With r2SCAN+rVV10, we obtain for copper tantalum fluoride (CuTaF8) (P21212) a largest local moment of 1.16 μ_B, a spontaneous magnetization of 0.00 T and a FM stabilisation energy against the most favourable competing order of -114 meV per magnetic atom.

Calculations on magnesium nickel zirconium oxide (MgNiZrO4) (P2/c) with r2SCAN+U yield a calculated direct band gap of 3.67 eV.

With r2SCAN+U, we obtain for Mn2SiO5 (P-1) a calculated direct band gap of 1.38 eV.

With PBEsol, we obtain for manganese iron boride (MnFeB2) (Pmmn) an average volume per atom of 8 Å³ per atom.

With r2SCAN, we obtain for nickel indium carbide (NiIn4C2) (P-3) (NM calculation) a formation energy of 0.0 eV per atom.

Calculations on yttrium iron sulfide (Y2FeS4) (Cmc21) with r2SCAN+rVV10 yield an average volume per atom of 21 Å³ per atom.

Calculations on BaPdAl2O5 (Pmmn) with r2SCAN yield an average volume per atom of 16 Å³ per atom.

Calculations on intermetallic NiPdCu (I4mm) with r2SCAN yield a bulk modulus B of 174 GPa.